DFT results

formula, symmetry, case, method, remark, result
AlFeB2O6, No. 148, -, PBEsol+SOC, not the ground state; doubtful, m_h* (harmonic average over directions) 2.586 m_e
Pt3AuInSn, No. 156, -, N12, -, V/N 17.2 Å^3/atom
Sr2FeCuO6, No. 148, fixed Sr2FeAuO6 cell, r²SCAN+SOC, -, DOS within ~0.2 eV of E_F 0.404 states/eV per atom; largest atomic spin magnetic moment 2.654 μB; largest absolute orbital contribution to an atom's magnetic moment 0.065 μB
SrOs2O6, No. 162, -, LDA, -, lowest zone-center optical phonon frequency (negative if imaginary) 96.68 1/cm
Zr4B2TeSe, No. 187, -, WC, doubtful: it includes the strain energy of another functional's geometry, ΔE_f -1.04 eV atom⁻¹
BSeF, No. 160, -, PET-MAD-S 1.6+D3(BJ) (machine-learned potential), without LO-TO splitting, ω_max(Γ) 1168 1/cm
Sr2Pd3In, No. 166, -, MACE-MPA-0 (machine-learned potential), -, V/N 22.5 Å^3/atom
Au2In2Te3Se, No. 1, -, r²SCAN, -, V/N 31.2 Å^3/atom
VB3, No. 166, -, GGA-PBEsol, -, ΔE_f -0.42 eV atom⁻¹
Cu2GeS3, P31m, -, PET-OMat-S (machine-learned potential), without LO-TO splitting, ω_max(Γ) 329 1/cm
Ba4Zr3O10, No. 139, -, MACE-MPA-0 (machine-learned potential), -, lowest zone-center optical phonon frequency (negative if imaginary) 51.32 1/cm
ZrTe2, No. 166, -, LDA, -, DOS within ~0.2 eV of E_F 0.350 states/eV per atom
SrZrN2, No. 129, fixed SrTiN2 cell, r²SCAN, -, calculated minimum direct band gap 1.451 eV
GaAlNP, No. 156, -, r²SCAN, -, ΔE_f -0.51 eV atom⁻¹
Al3InAs4, P-43m, -, LDA, -, V/N 23.5 Å^3/atom
Ge2Zn3O5, No. 8, -, r²SCAN+rVV10, -, V/N 13.0 Å^3/atom